Computed values

When O5 Ru1 Sr2 [No. 124] is calculated with DFT-r2SCAN, the largest atomic moment is 0.93 μB, the magnetisation is 0.00 T, the size of the spin polarisation at Fermi level is 0.00 % and the lead of parallel spins over the best other order is -33 meV per magnetic atom.
We ran DFT-r2SCAN on C2 Mn5 Mo1 [No. 65] and found that its largest atomic moment is 2.93 μB, its magnetisation is 1.12 T and its size of the spin polarisation at Fermi level is 21 %.
We ran r2SCAN+U+rVV10 on Cs3 I5 Mn1 [No. 140] (remark: the magnetic order is undecided) and found that its largest atomic moment is 4.50 μB, its magnetisation is 0.14 T and its lead of parallel spins over the best other order is 0.0 meV per magnetic atom.
When Ge1 Ta2 Te6 [No. 166] is calculated with r2SCAN+rVV10, the largest atomic moment is 0.47 μB, the magnetisation is 0.00 T, the size of the spin polarisation at Fermi level is 0.00 % and the lead of parallel spins over the best other order is -10 meV per magnetic atom.
When Fe2O2(OH)2·H2O [P21] is calculated with r2SCAN+U+rVV10, the largest atomic moment is 3.93 μB, the magnetisation is 0.00 T and the lead of parallel spins over the best other order is -155 meV per magnetic atom.
We ran r2SCAN+U+rVV10 on Cs1 Fe12 O48 Si16 [No. 3] and found that its largest atomic moment is 3.91 μB, its magnetisation is 0.01 T and its lead of parallel spins over the best other order is -38 meV per magnetic atom.
When Be2 Co2 Cu2 Ga1 Mn1 [No. 123] is calculated with DFT-r2SCAN, the largest atomic moment is 3.91 μB, the magnetisation is 0.00 T, the size of the spin polarisation at Fermi level is 0.00 % and the lead of parallel spins over the best other order is -65 meV per magnetic atom.
When Cu1 Ir3 O8 [No. 71] is calculated with DFT-r2SCAN (remark: the magnetic order is undecided), the largest atomic moment is 0.78 μB, the magnetisation is 0.22 T, the size of the spin polarisation at Fermi level is 9 % and the lead of parallel spins over the best other order is 4 meV per magnetic atom.
When Be3 Fe1 [No. 156] is calculated with DFT-r2SCAN, the largest atomic moment is 2.39 μB, the magnetisation is 0.00 T, the size of the spin polarisation at Fermi level is 0.00 % and the lead of parallel spins over the best other order is -12 meV per magnetic atom.
We ran r2SCAN+U on Ba1 Fe1 In1 O4 [No. 7] and found that its largest atomic moment is 3.70 μB, its magnetisation is 0.00 T and its lead of parallel spins over the best other order is -88.3 meV per magnetic atom.
We ran DFT-r2SCAN on Cd3 Ir1 O6 [No. 148] (remark: the magnetic order is undecided) and found that its largest atomic moment is 1.04 μB and its magnetisation is 0.00 T.
When WFeBi2 [C2/m] is calculated with r2SCAN+rVV10 (remark: the magnetic order is undecided), the largest atomic moment is 2.99 μB, the magnetisation is 0.33 T, the size of the spin polarisation at Fermi level is 4 % and the lead of parallel spins over the best other order is 0.0 meV per magnetic atom.